DFT results

- I41md NbP(101) on a Fm-3m CaSe(100) substrate, coincidence cell 2: r2SCAN+rVV10 with HSE06 band edges (remark: this method failed a lab check: a barrier's change between two metals on one substrate) n-type barrier height 0.983 eV, p-type barrier height 1.86 eV
- 1L InSe/Al(100) interface: r2SCAN+rVV10 with HSE06 band edges (remark: this method failed a lab check: a barrier's change between two contacts, against spectra) n-type barrier height 0.357 eV, p-type barrier height 2.06 eV
- Cmcm YGe3(001) on a P-3m1 CaMg2Sb2(0001) substrate: r2SCAN+rVV10 with HSE06 band edges (remark: this method failed a lab check: a barrier's change between two metals on one substrate) n-type barrier height 1.04 eV, p-type barrier height 0.136 eV
- Fm-3m Au(111) on a R-3m LiRhO2(0001) substrate: r2SCAN+rVV10 with HSE06 band edges (remark: this method failed a lab check: a barrier's change between two metals on one substrate) n-type barrier height 2.21 eV, p-type barrier height 1.17 eV
- 1L SnSe/W(110) interface: r2SCAN+rVV10 with HSE06 band edges (remark: the sheet didn't stay whole; this method failed a lab check: a barrier's change between two contacts, against spectra) n-type barrier height 0.840 eV, p-type barrier height 0.706 eV
- Fm-3m Ir2P(110) on a Fm-3m CaS(100) substrate, coincidence cell 2: r2SCAN+rVV10 with HSE06 band edges (remark: this method failed a lab check: a barrier's change between two metals on one substrate) n-type barrier height 1.39 eV, p-type barrier height 2.01 eV
- R-3c Ni3C(01-12) on a P42/mnm GeO2(100) substrate: r2SCAN+rVV10 with HSE06 band edges (remark: this method failed a lab check: a barrier's change between two metals on one substrate) n-type barrier height -0.175 eV, p-type barrier height 3.93 eV
- P63/mmc Ti(10-11) on an I-42d AgInS2(103) substrate: r2SCAN+rVV10 with HSE06 band edges (remark: this method failed a lab check: a barrier's change between two metals on one substrate) n-type barrier height 0.0186 eV, p-type barrier height 1.44 eV